First-principles data

Ti4CrWN6 (space group C2/m) was studied in LDA, where its magnetization M equals 0.17 μ_B/atom.
the (0001) Mn3Sn surface (space group P6_3/mmc) (d_slab = 8.6 Å) was studied in GGA-PBE, where its magnetization M equals 1.76 μ_B/atom.
Within LDA, a slab model of the (110) surface of NiPt (≈12-Å-thick layer, film plane {100} in the underlying cubic frame, outermost Pt exchanged for Cu) is found to have a magnetization M of 0.43 μ_B/atom.
Within GGA-PBE, the (110) MnFe2Ni3 surface (space group Pmmm) (d_slab = 8.1 Å) is found to have a magnetization M of 1.78 μ_B/atom.
Within GGA-PBE, CoNiAl (space group P3m1) is found to have a magnetization M of 0.42 μ_B/atom.
the (111) L12 Ni3Fe surface (space group Pm-3m) (d_slab = 10.2 Å) was studied in GGA-PBE, where its magnetization M equals 1.26 μ_B/atom.
The (110) surface of Fe3Co2Ni (space group P4/mmm) (6.0 Å film) was studied in GGA-PBEsol, where its magnetization M equals 2.09 μ_B/atom.
A slab model of the (010) surface of FeB4 (approx. thickness 8 Å, Ga instead of the outermost B) was studied in GGA-PBEsol, where its magnetization M equals 0.09 μ_B/atom.